First-principles data

compound & symmetry & system & theory & result \\
\hline
ZrWCoSi2 & I-4m2 & neutral Si vacancy, 25-atom cell & AM05 & electronic density of states near the Fermi level (within about 0.4 eV) 0.893 states/eV per atom; net spin magnetisation per cell 0.002 μ_B; largest on-site spin moment 0.000 μ_B \\
MgSc5Cu6 & Immm, #71 & - & hybrid DFT (HSE06) & electronic density of states near the Fermi level (within about 0.4 eV) 0.531 states/eV per atom \\
Nb2MoVS8 & P-6m2, #187 & substitutional bromine impurity at the sulfur site (Br_S) (site 2 of 4), on 1 of 24 sublattice sites & r2SCAN+D3(BJ) & electronic density of states near the Fermi level (within about 0.4 eV) 0.397 states/eV per atom; spin polarization around the Fermi energy -26.53 %; net spin magnetisation per cell 6.883 μ_B; largest on-site spin moment 1.013 μ_B \\
Y2Ir4NiGa3 & C222, #21 & substitutional germanium impurity at the gallium site (Ge_Ga) (4-fold site), on 1 of 9 sublattice sites & DFT (r2SCAN) & electronic density of states near the Fermi level (within about 0.4 eV) 0.623 states/eV per atom \\
RuCo2Ni & P4/mmm, #123 & neutral cobalt vacancy (V_Co), supercell of 32 atoms & DFT (PBEsol) & electronic density of states near the Fermi level (within about 0.4 eV) 1.465 states/eV per atom; spin polarization around the Fermi energy -3.59 %; net spin magnetisation per cell 27.02 μ_B; largest on-site spin moment 1.365 μ_B \\
WGe2 (tungsten digermanide) & I4/mmm, #139 & substitutional tantalum impurity at the tungsten site (Ta_W), on 1 of 9 sublattice sites & MS1 & electronic density of states near the Fermi level (within about 0.4 eV) 0.282 states/eV per atom \\
SrAgZn2In & C2, #5 & substitutional gold impurity at the silver site (Au_Ag), on 1 of 5 sublattice sites & DFT (PBEsol) & electronic density of states near the Fermi level (within about 0.4 eV) 0.495 states/eV per atom \\
Ti5Se4 & I4/m, #87 & substitutional yttrium impurity at the titanium site (Y_Ti) (12-fold site), on 1 of 15 sublattice sites & DFT (PBEsol) & electronic density of states near the Fermi level (within about 0.4 eV) 0.797 states/eV per atom \\